First-principles data

Mn₃RuGaSb₅ [C2/m, No. 12] by r²SCAN+rVV10 => V/N 20.7 A^3/atom
CaAl2SiC3 [Pnma] by r2SCAN => net spin moment 0.00 μ_B/atom
CuMn₂Te₂ [P4mm, No. 99] by r2SCAN => compression modulus 43 GPa
PdZrF8 [Cccm] by r²SCAN+rVV10 => volumetric mass density 3.79 g/cm^3, energy above the convex hull of competing phases 85 meV atom⁻¹, cohesion energy 4.41 eV per atom
GeMo₂N₄ [Aea2, No. 41] by r2SCAN => net spin moment 0.00 μ_B/atom
Sr₂HfS₄ [I4̄2d, No. 122], (001) surface by r²SCAN+rVV10 (remark: perhaps lowered by a distortion) => surface energy 0.47 J/m²
Sr3Fe2O5F2 [I4/mmm] by r2SCAN => V/N 13.4 A^3/atom
Mg3VO4 [I4132] by r²SCAN+U => compression modulus 172 GPa
KFeS₂ [C2/c, No. 15] by r2SCAN => largest atomic magnetic moment 3.24 μ_B, saturation magnetic polarisation Js 0.00 T [measured: ordered moment 2.43 μB (for Fe, moment 13 deg from chain axis)]
CuMg₂O₃ [Immm, No. 71] by r²SCAN+U => net spin moment 0.00 μ_B/atom
KSrSb [F4̄3m, No. 216] by r2SCAN => V/N 42.7 A^3/atom
Sr₃PtTe₄ [C2/m, No. 12] by r2SCAN => V/N 34.6 A^3/atom
LaCoInO₅ [R3̄, No. 148] by r²SCAN+U => V/N 12.0 A^3/atom
TcAu₂Tl₅ [I4/mcm, No. 140] by r2SCAN => net spin moment 0.26 μ_B/atom
Fe₃₂AsSe₈S₂₃ [Cmm2, No. 35] by r2SCAN => largest atomic magnetic moment 2.97 μ_B
NaMnMoO₄F [C2/c, No. 15] by r²SCAN+U => V/N 14.9 A^3/atom